DFT results

tetragonal YOCl [P4/nmm], (100) face, 5.9 Å thick film by PBE => ionization potential 6.70 eV
Al<sub>2</sub>SeS, substitutional cadmium on the aluminum site (next to 1 Al and 3 S) in a sheet, 12.5% Cd-doped by RPBE (remark: doubtful) => ionization potential 6.00 eV
AlGaAs<sub>2</sub> [P4/mmm] by PBEsol (remark: doubtful) => ΔH<sub>mix</sub> relative to AlAs (Fm-3m) and GaAs (Fm-3m) 4.397 meV/atom
Ti<sub>2</sub>MnCo [Fm-3m], substitutional tungsten on the titanium site, on 1 of 16 sublattice sites by PBE (remark: doubtful) => M<sub>tot</sub> per cell 2.252 μ_B